[HLE17] Ge3N4 (P31c): theoretical E_g^dir = 2.553 eV
[DFT-r2SCAN] Na2PtS2 (Cmc21): theoretical E_g^dir = 1.923 eV
[DFT-PBEsol] Ca3Ta2O8 (C2/m) (remark: doubtful: two programs disagree under PBEsol): theoretical E_g^dir = 4.314 eV
[r2SCAN+D3(BJ)] ordered Hf0.5Zr0.5S2 (P-3m1), +2.25% biaxial strain in the (0001) plane: theoretical E_g^dir = 1.669 eV